hybrid DFT (HSE06) gives a carbon interstitial defect in monoclinic HfO2 (P21/c, #14) (spin state with total moment 1 μB for defect charge +3 and 0 μB for defect charge +2, metastable form of the defect at charge +3) (remark: one charge is never the lowest (negative U); such values missed their lab check) a PL FWHM (0 K, electron capture, initial charge +3) of 0.64 eV.